Calculated properties

r2SCAN meta-GGA gives an O atom (bonded to 1 Ga and 2 Zn; 3.14 Å from the defect) at interstitial H (charge +1; as a hydroxyl; nearest metals Zn at 2.5 Å, In at 2.6 Å, Zn at 2.6 Å, Ga at 2.7 Å and Zn at 2.9 Å) in a-InGaZnO4 (low density, 5.53 g/cc) (remark: such values missed their lab check; a learned potential made the glass; the structure isn't a minimum in HSE06; includes a lasting rearrangement of the glass) a quadrupole coupling C_Q of ¹⁷O of -3.81 MHz and a field-gradient asymmetry η of 0.77.